Computed values

K3(SeO4)F (I4/mcm, tetragonal); r2SCAN; ab-plane hole mass: 3.1 m_e; c-axis hole mass m_h,c: 7.3 m_e
K5NaH6 (C2/m); r2SCAN; effective mass of holes in the b direction: 3.5 m_e; hole effective mass along a direction 7° from [10−1]: 3.8 m_e; hole effective mass along a direction 7° from [101]: 4.8 m_e
FrMgGaF6 (Imma); r2SCAN; hole mass along the a-axis: 5.5 m_e; c-axis hole mass m_h,c: 21 m_e; effective mass of holes in the b direction: 37 m_e
HfMo2O8 (hafnium molybdenum oxide) (P-3m1, trigonal); r2SCAN+rVV10; ab-plane hole mass: 3.9 m_e; c-axis hole mass m_h,c: 4.6 m_e